CuI [P-3m1, trigonal] / r2SCAN+rVV10 / highest hole effective mass in any crystal direction: 2.99 mₑ / energy separation to the next band at the valence band maximum: 0.00 eV / minimum energy separation to the next conduction band for states near the CBM: 1.33 eV / smallest energy separation to the next band among states near the valence band maximum: 0.00 eV [measured: CuI (F-43m): hole mass = 1.4 m_e (from emission band temperature shift, exciton-electron collision emission)]
CuYPbSe3 [Cmcm, orthorhombic] / r²SCAN / highest hole effective mass in any crystal direction: 1.89 mₑ / energy separation to the next band at the valence band maximum: 0.20 eV / minimum energy separation to the next conduction band for states near the CBM: 0.19 eV / smallest energy separation to the next band among states near the valence band maximum: 0.01 eV / energy separation between the CBM and the opposite-spin conduction band edge: 0.00 eV / absolute VBM offset between spin channels: 0.00 eV